Calculated properties

| formula | symmetry | system | theory | remark | result |
|---|---|---|---|---|---|
| omeiite (OsAs2) | Pnnm | +1.5% biaxial strain in the (010) plane, other dimensions held | MACE-MPA-0 (machine-learned potential) | - | ΔE vs. the undeformed cell 10.36 meV per atom; mean in-plane stress (negative in compression) 6.224 GPa |
| FeNi | C2/m | (100) plane strained biaxially by +1.5%, remaining dimensions unchanged | PET-OMat-S (machine-learned potential) | - | ΔE vs. the undeformed cell 5.988 meV per atom; mean in-plane stress (negative in compression) 5.537 GPa |
| In2GaAs3 | P3m1 | +3% biaxial strain in the (0001) plane | r2SCAN+D4 | - | ΔE vs. the undeformed cell 17.95 meV per atom; mean in-plane stress (negative in compression) 3.504 GPa |
| BiNbLi2O6 | R-3 | -2% biaxial strain parallel to (11-20) | PET-MAD-S 1.6 (machine-learned potential) | - | ΔE vs. the undeformed cell 8.224 meV per atom; mean in-plane stress (negative in compression) -6.037 GPa |
| nevskite (BiSe) | P-3m1 | +1.5% biaxial strain in the (0001) plane | GFN1-xTB (tight binding) | - | ΔE vs. the undeformed cell 2.654 meV per atom; mean in-plane stress (negative in compression) 1.052 GPa |
| AlInAsSb | P3m1 | +0.75% biaxial strain parallel to (10-10) | SevenNet-0 (machine-learned potential) | - | ΔE vs. the undeformed cell 0.776 meV per atom; mean in-plane stress (negative in compression) 0.547 GPa |
| In4AsN3 | P-43m | +0.75% uniaxial deformation along [001] | LDA | - | ΔE vs. the undeformed cell 0.196 meV per atom; uniaxial stress σ (positive in tension) 0.527 GPa |
| GaBaGeH | P3m1 | +4.5% biaxial strain parallel to (11-20) | PBE | - | ΔE vs. the undeformed cell 22.60 meV per atom; mean in-plane stress (negative in compression) 3.373 GPa |
| Co2LiNaO4 | Pmm2 | -1.6% uniaxial deformation along [001] | PBEsol | - | ΔE vs. the undeformed cell 0.557 meV per atom; uniaxial stress σ (positive in tension) -0.706 GPa |
| ordered Zr0.25Ti0.75O2 | Cm | (100) plane strained biaxially by +2.4%, remaining dimensions unchanged | rigid-ion Morse (force field) | - | ΔE vs. the undeformed cell 16.80 meV per atom; mean in-plane stress (negative in compression) 8.137 GPa |
| AlGaCu2O4 | P-3m1 | (0001) plane strained biaxially by +3%, remaining dimensions unchanged | MACE-MPA-0 (machine-learned potential) | - | ΔE vs. the undeformed cell 17.68 meV per atom; mean in-plane stress (negative in compression) 8.086 GPa |
| alpha-caesium lead bromide | - | +2.4% strain along the [110] axis, no transverse cell relaxation | CHGNet 0.3.0 (machine-learned potential) | - | ΔE vs. the undeformed cell 1.574 meV per atom; uniaxial stress σ (positive in tension) 0.454 GPa |
| tin(II) oxide (SnO) | - | nanosheet, strained +3% along both in-plane axes | PBE | - | ΔE vs. the undeformed cell 12.86 meV per atom; avg. in-plane σ_2D (tension > 0) 1.853 N/m |
| Zn2CdO3 | P63mc | +2.4% strain along the [0001] axis, no transverse cell relaxation | PBEsol | - | ΔE vs. the undeformed cell 4.878 meV per atom; uniaxial stress σ (positive in tension) 5.005 GPa |
| GeBiSbTe4 | R3m | +2.4% uniaxial strain along [1-100] | LDA | - | ΔE vs. the undeformed cell 3.157 meV per atom; uniaxial stress σ (positive in tension) 1.372 GPa |
| InSc5N6 | P2/m | +2% uniaxial deformation along [010] | PBE | - | ΔE vs. the undeformed cell 4.818 meV per atom; uniaxial stress σ (positive in tension) 6.630 GPa |
| VCr2Te4 | C2/m | -2% biaxial strain parallel to (001) | MACE-MPA-0 (machine-learned potential) | - | ΔE vs. the undeformed cell 6.085 meV per atom; mean in-plane stress (negative in compression) -2.070 GPa |
| Sn2CuAg5 | Pm | +2% uniaxial deformation along [010] | PBEsol | doubtful | ΔE vs. the undeformed cell 1.862 meV per atom |
| Sn2GeSi | P-4m2 | -1% uniaxial strain along [110] | LAK | - | ΔE vs. the undeformed cell 0.679 meV per atom; uniaxial stress σ (positive in tension) -0.735 GPa |
| W3TaSi3Ge | Pmm2 | -0.8% biaxial strain parallel to (100) | PET-OMAD-S (machine-learned potential) | - | ΔE vs. the undeformed cell 1.514 meV per atom; mean in-plane stress (negative in compression) -2.191 GPa |
| SnGaAg6 | Pmm2 | -1.5% biaxial strain parallel to (001) | PET-MAD-S 1.6 (machine-learned potential) | - | ΔE vs. the undeformed cell 2.546 meV per atom; mean in-plane stress (negative in compression) -1.553 GPa |
| Pd5Pt3 | Cmm2 | (001) plane strained biaxially by +2%, remaining dimensions unchanged | MACE-MPA-0 (machine-learned potential) | - | ΔE vs. the undeformed cell 15.31 meV per atom; mean in-plane stress (negative in compression) 7.489 GPa |
| rubidium hexafluoroplatinate(IV) (Rb2PtF6) | P-3m1 | +1.5% shear deformation between [11-20] and [1-100] | PBE | - | ΔE vs. the undeformed cell 0.157 meV per atom; σ_shear 0.191 GPa |
| MoW3S2Se6 | P3m1 | -2% uniaxial deformation along [1-100] | rev-vdW-DF2 | - | ΔE vs. the undeformed cell 4.922 meV per atom; uniaxial stress σ (positive in tension) -3.940 GPa |
| Cu2CaO4 | I41/a | -4.5% biaxial strain parallel to (001) | MACE-MPA-0 (machine-learned potential) | - | ΔE vs. the undeformed cell 31.01 meV per atom; mean in-plane stress (negative in compression) -10.44 GPa |
| NiPdSi2 | Pmn21 | -1% biaxial strain parallel to (100) | PET-MAD-S 1.6 (machine-learned potential) | - | ΔE vs. the undeformed cell 1.429 meV per atom; mean in-plane stress (negative in compression) -1.669 GPa |
| ZrBa2Te4 | I4/mmm | -2.4% biaxial strain parallel to (001) | PET-OMat-S (machine-learned potential) | - | ΔE vs. the undeformed cell 9.876 meV per atom; mean in-plane stress (negative in compression) -1.794 GPa |
| AlGaIn2Sb4 | Pm | -1.6% biaxial strain parallel to (100) | PBEsol | - | ΔE vs. the undeformed cell 3.681 meV per atom; mean in-plane stress (negative in compression) -1.173 GPa |
| SnGeSe2 | Pmn21 | -1.5% biaxial strain in the (010) plane | LDA | - | ΔE vs. the undeformed cell 3.519 meV per atom; mean in-plane stress (negative in compression) -1.576 GPa |
| ordered Zr0.25Hf0.75Si | Pm | +1.2% biaxial strain parallel to (001) | PET-OMat-S (machine-learned potential) | - | ΔE vs. the undeformed cell 3.851 meV per atom; mean in-plane stress (negative in compression) 3.002 GPa |
| Co3Ti3Ge2Si | P-6 | -0.75% biaxial strain parallel to (10-10) | MACE-MPA-0 (machine-learned potential) | - | ΔE vs. the undeformed cell 1.245 meV per atom; mean in-plane stress (negative in compression) -1.987 GPa |
| ordered Ge0.5Sn0.5O2 | P21/c | +1.6% biaxial strain parallel to (001) | rigid-ion Morse (force field) | - | ΔE vs. the undeformed cell 7.537 meV per atom; mean in-plane stress (negative in compression) 6.887 GPa |